First-principles data

## tetragonal SiS2, +1.5% axial strain in the [110] direction
PET-OMat-S (machine-learned potential) results
strain energy: 0.433 meV per atom
σ (uniaxial, tension positive): 0.382 GPa

## ordered Hf0.5Zr0.5V5 (C2/m, No. 12), under biaxial strain of +1.6% in the (001) plane, other dimensions fixed
TM results
computed band gap Eg: 0.00 eV